According to r2SCAN+rVV10, InAu₂SbSe₄ (P1) (calculated at 300 K) has an upper cut-off frequency enclosing 50% of the integrated spectral thermal conductivity κ(ω) of 16 1/cm and an upper cut-off frequency enclosing 90% of the integrated spectral thermal conductivity κ(ω) of 62 1/cm. According to r2SCAN+rVV10, AgP15 (P-1) (at 600 K) has an upper cut-off frequency enclosing 50% of the integrated spectral thermal conductivity κ(ω) of 134 1/cm and an upper cut-off frequency enclosing 90% of the integrated spectral thermal conductivity κ(ω) of 227 1/cm.